Calculated properties

At the PBEsol level, the Au_Ni defect (site 5 of 5) in Co2Pd7Ni5 in P3m1, #156 (Au doping level: 6.67%) shows a density of states within about 0.4 eV of the Fermi energy of 1.403 states/eV per atom, a spin polarisation near the Fermi level of -59.70 %, a total spin moment per cell of 27.65 Bohr magnetons and a largest on-site spin moment of 2.015 Bohr magnetons.
According to r2SCAN+SOC, the Sb_Si defect (5-fold site) in ZrNi2Si3 in C2/m, #12 (1/24 substitution) has a density of states within about 0.4 eV of the Fermi energy of 0.353 states/eV per atom.